Within DFT (PBEsol), an atomically thin sheet of TiSnSe4 (space group C2/m) (2 layers) is found to have an electron work function of 5.76 eV.
Within DFT (PBEsol), InGa2Sb3(010) surface (space group Cm) (6.7 Å film) (remark: doubtful: it includes the strain energy of another functional's geometry) is found to have a surface energy of 0.56 J m-2.
The (100) surface of GaAl2N3 (space group Cmc21) (9.4 Å film) was studied in DFT (PBEsol), where its VBM depth below vacuum equals 5.92 eV.
Within DFT (PBEsol), luzonite AlGa3As4 (space group P-43m) is found to have a highest Gamma-point phonon wavenumber of the calculated cell of 355.0 1/cm.